When V_Si near the nitrided SiO$_{2}$/4H-SiC interface on the polar faces (0.6 Å into the 4H-SiC from interface 1, the Si face, (0001), of 4H-SiC against nitrided SiO2, at a site bonded to 3 C + 1 N) is calculated with TASK (remark: one site in one model; one charge is only metastable; the same calculation in HSE06 missed its lab check), the transition level above valence band of 4H-SiC (-3/-4) is 3.15 eV. When a missing C atom near the Al$_{2}$O$_{3}$/4H-SiC(0001) interface (4.0 Å into the 4H-SiC from interface 1, the Si face, (0001), of 4H-SiC against Al2O3, at a site bonded to 4 Si) is calculated with HISS (remark: one site in one model; the same calculation in HSE06 missed its lab check), the transition level above valence band of 4H-SiC (+2/+1) is 1.85 eV, the transition level above valence band of 4H-SiC (+1/0) is 1.95 eV, the transition level above valence band of 4H-SiC (0/-1) is 3.20 eV and the transition level above valence band of 4H-SiC (-1/-2) is 3.26 eV.